DFT results

Q: What does HSE give for the (1 1 0) tetragonal MnAu₄Ag surface (space group P4/mmm, no. 123) (9.5 Å slab) (remark: not the ground state)?
A: The computed Eg is 0.0 eV.

Task: estimate the DD-PBE0 result for a neutral Ba vacancy in BaCdS2 (space group Pnma) (32-atom cell) (remark: doubtful: the run may have ended in a false, metastable or unconverged electronic or spin state).
Answer: computed occupied-unoccupied gap 0.000 eV, total magnetic moment per cell 0.500 Bohr magnetons and largest local magnetic moment (spin contribution) 0.088 Bohr magnetons

Q: What does r²SCAN give for the (1 0 0) tetragonal Pd₄Au₃Sn surface (space group I4/mmm, no. 139) (4.2 Å slab) (remark: doubtful)?
A: The density of states within about 0.2 eV of the Fermi energy is 0.528 states/eV per atom.

Q: What does r²SCAN give for a Ru-for-Nb substitution in fergusonite lanthanum orthoniobate (space group C2/c, no. 15) (25% Ru substitution)?
A: The total magnetic moment per cell is 1 Bohr magnetons and the largest local magnetic moment (spin contribution) is 0.541 Bohr magnetons.

Q: What does LDA give for a neutral Ge vacancy (next to 4 Ni, 4 Pd and 1 Si) in PdNi2Ge2Si (space group P4mm) (24-atom cell)?
A: The density of states within about 0.4 eV of the Fermi energy is 0.504 states/eV per atom.

Task: estimate the PET-OMat-S (machine-learned potential) result for the neutral Pb vacancy (next to 4 Se and 2 Te) in triclinic Mg₂Pb₂Se₃Te (space group P1, no. 1) (relative to the pure elements, supercell of 32 atoms).
Answer: E_form 1.7 eV

Task: estimate the HSE result for the (0 1 0) monoclinic Ba₂NiB₂O₆ surface (space group C2/m, no. 12) (7.9 Å slab).
Answer: VBM depth below vacuum 6.1 eV

Q: What does HSE give for a Pb-for-Sn substitution in monoclinic CaSnP₂O₈ (space group C2/m, no. 12) (1 out of 4)?
A: The computed largest spacing between adjacent energy levels near the Fermi level is 4.022 eV and the computed occupied-unoccupied gap is 4.022 eV.

Q: What does r²SCAN give for cubic RhPtNiGa (space group F-43m, no. 216)?
A: The net spin moment is 0.3 μB/atom.

Q: What does r²SCAN give for a Ti-for-Sn substitution in rocksalt stannous telluride (1 out of 16)?
A: The total magnetic moment per cell is 2 Bohr magnetons and the largest local magnetic moment (spin contribution) is 1.757 Bohr magnetons.

Task: estimate the GGA-PBEsol result for a Ni-for-Pd substitution in trigonal LuPdAs (space group P31m, no. 157) (1 out of 9).
Answer: computed occupied-unoccupied gap 0.000 eV

Q: What does HISS give for the (1 1 0) tetragonal ZrMoO₄ surface (space group I4₁/amd, no. 141) (7.0 Å slab)?
A: The conduction band minimum below the vacuum level is 2.0 eV.